compound & symmetry & case & method & remark & result \\
\hline
RaB$_{2}$SnO$_{6}$ & R-3 & N$_\text{O}$, 1 out of 18 & r2SCAN+D3(BJ) & - & net spin moment of the cell 1 μB; largest spin moment on one atom 0.509 μB \\
Ga5AlP4Sb2 & Pmm2 & Ge substituting for P (next to 4 Ga), 1 in 8 & PBEsol & doubtful & net spin moment of the cell 0.261 μB; largest spin moment on one atom 0.032 μB \\
TlGeVCl$_{6}$ & P312 & neutral O$_\text{i}$, cell size N$_{atoms}$ = 27 & GAM & - & net spin moment of the cell 3.999 μB; largest spin moment on one atom 1.797 μB \\
Zn$_{2}$CdPbSe$_{4}$ & I-4 & Li$_\text{Pb}$, 1 out of 4 & HSE06 & doubtful & net spin moment of the cell 0.000 μB; largest spin moment on one atom 0.000 μB \\
PbFCl-type calcium hydride chloride & P4/nmm & neutral V$_\text{Ca}$, cell size N$_{atoms}$ = 48 & HSE06 & - & net spin moment of the cell 2 μB \\
zinc-blende cadmium(II) selenide & F-43m & Ti$_\text{Cd}$, 1 out of 16 & r2SCAN+rVV10 & - & net spin moment of the cell 1.926 μB; largest spin moment on one atom 1.513 μB \\
Sn$_{4}$Ni$_{2}$Co & R-3m & Mn$_\text{Ni}$, 1 out of 8 & HSE12s & doubtful & net spin moment of the cell 13.67 μB \\
SnLa$_{2}$CaO$_{6}$ & R-3 & Nb$_\text{Sn}$, 1 out of 4 & PBEsol & - & net spin moment of the cell 1 μB; largest spin moment on one atom 0.331 μB \\
ZnCdS$_{2}$ & Pmm2 & As$_\text{S}$ (next to 4 Cd), 1 out of 12 & r²SCAN & doubtful & net spin moment of the cell 0.328 μB; largest spin moment on one atom 0.081 μB \\
Al$_{2}$InNP$_{2}$ & Imm2 & neutral V$_\text{In}$, cell size N$_{atoms}$ = 30 & r²SCAN & - & net spin moment of the cell 1 μB; largest spin moment on one atom 0.313 μB \\
β-dimagnesium silicate & - & Nb$_\text{Si}$, 1 out of 4 & TASK & - & net spin moment of the cell 0.998 μB; largest spin moment on one atom 0.770 μB \\
Pt$_{3}$VS$_{2}$Se$_{6}$ & - & P$_\text{S}$ (next to 3 Pt) in a sheet, 1 out of 6 & r2SCAN+D3(BJ) & - & net spin moment of the cell 2.007 μB; largest spin moment on one atom 1.271 μB \\